First-principles data

We ran r²SCAN on LiNb$_{3}$O$_{8}$ (lithium triniobate) [Cmcm] and found that its electron effective mass is 1.10 m_e.
We ran r2SCAN+rVV10 on Te (tellurium) [Pm-3m] and found that its unscreened plasma energy of free electrons is 10.97 eV, its lowest plasmon is 5.46 eV, its plasmonic quality −ε1/ε2 at 633 nm is 14, its sunlight absorbed by an opaque piece is 2 %, its daylight through a 10 nm film is 29 % and its mean interband ε2 from 800 to 2500 nm is 14.
When Sc$_{6}$Ca$_{13}$F$_{43}$ [R3] is calculated with r²SCAN, the nearest neighbours (Sc–F) is 2.08 Å and the nearest neighbours (Ca–F) is 2.29 Å.
We ran r2SCAN+rVV10 on Cs2LiRhI6 [P-3m1] and found that its electron effective mass is 0.97 m_e.